Calculated properties

We ran HSE06 on Mg-substituted wurtzite ZnS (41.7% cation-site substitution) (stress-free, one quasi-random Zn28Mg20S48 cell, single domain) (remark: not checked against measurements) and found that its piezoelectric constant e33 is 0.36 C/m², its piezoelectric constant e31 is -0.19 C/m², its piezoelectric constant e15 is -0.15 C/m² and its piezoelectric constant e31,f of a clamped film is -0.32 C/m².